{"formula": "Ba2YHfO6", "sg": "Fm-3m, #225", "case": "Y_Ba× defect, pure-element reservoirs, 40-atom supercell", "xc": "PBEsol", "formation energy [eV]": -0.90}
{"formula": "NbNi2Al", "sg": "P6_3/mmc, #194", "case": "V_Al× defect, pure-element reservoirs, 32-atom supercell", "xc": "LDA", "remark": "doubtful: it includes the strain energy of another functional's geometry", "formation energy [eV]": 3.81}
{"formula": "SrYPb6", "sg": "Fm-3m, #225", "case": "Sr_Pb× defect, pure-element reservoirs, 32-atom supercell", "xc": "LDA", "remark": "doubtful: it includes the strain energy of another functional's geometry", "formation energy [eV]": -0.58}
{"formula": "Ga3Al3P4As2", "sg": "Pm, #6", "case": "V_Al× defect (site 3 of 3), pure-element reservoirs, 24-atom supercell", "xc": "LDA", "remark": "doubtful: it includes the strain energy of another functional's geometry", "formation energy [eV]": 4.56}
{"formula": "scandium chromite", "sg": "Pnma, #62", "case": "V_O× defect (site 2 of 2), pure-element reservoirs, 40-atom supercell", "xc": "r²SCAN+rVV10", "remark": "not the ground state; doubtful: it includes the strain energy of another functional's geometry", "formation energy [eV]": 5.95}
{"formula": "InGaMgO4", "sg": "R3m, #160", "case": "In_Ga× defect, pure-element reservoirs, 28-atom supercell", "xc": "PET-OMat-S (machine-learned potential)", "formation energy [eV]": 1.27}
{"formula": "ordered Ba0.25Ca0.75Pd2", "sg": "P3m1, #156", "case": "V_Pd× defect (site 1 of 4), pure-element reservoirs, 36-atom supercell", "xc": "r²SCAN+SOC", "formation energy [eV]": 1.51}
{"formula": "Au2SnSb2", "sg": "R-3m, #166", "case": "V_Au× defect, pure-element reservoirs, 35-atom supercell", "xc": "HSE06", "remark": "doubtful: it includes the strain energy of another functional's geometry", "formation energy [eV]": 0.53}
{"formula": "YNi4As2", "sg": "P4_2/mnm, #136", "case": "V_Y× defect, pure-element reservoirs, 28-atom supercell", "xc": "BEEF-vdW", "remark": "doubtful: it includes the strain energy of another functional's geometry", "formation energy [eV]": 3.26}
{"formula": "SnGeIn4Se8", "sg": "R3m, #160", "case": "V_Se× defect (next to 4 In), pure-element reservoirs, 28-atom supercell", "xc": "PET-OMAD-S (machine-learned potential)", "formation energy [eV]": 1.61}
{"formula": "TiMoB4", "sg": "P6/mmm, #191", "case": "V_B× defect, pure-element reservoirs, 24-atom supercell", "xc": "PBEsol", "formation energy [eV]": 0.77}
{"formula": "CsH6AsC2Se2", "sg": "C2/c, #15", "case": "V_Cs× defect, pure-element reservoirs, 48-atom supercell", "xc": "r²SCAN", "formation energy [eV]": 4.25}
{"formula": "YCu4Ga8", "sg": "C2/m, #12", "case": "V_Cu× defect, pure-element reservoirs, 26-atom supercell", "xc": "HSE06", "remark": "doubtful: it includes the strain energy of another functional's geometry", "formation energy [eV]": 0.24}
{"formula": "La2ZnO2", "sg": "I4/mmm", "case": "neutral La interstitial, 25-atom cell, from the pure elements", "xc": "MACE-MPA-0 (machine-learned potential)", "formation energy [eV]": 2.97}
{"formula": "CdZn2Se3", "case": "V_Cd× defect in a sheet, pure-element reservoirs, 36-atom supercell", "xc": "PET-OMat-S (machine-learned potential)", "formation energy [eV]": 2.00}
{"formula": "Pd5Se8", "sg": "I-4m2", "case": "neutral Pd vacancy (6-fold site), 26-atom cell, Pd-rich", "xc": "LDA", "remark": "doubtful: it includes the strain energy of another functional's geometry", "formation energy [eV]": 2.16}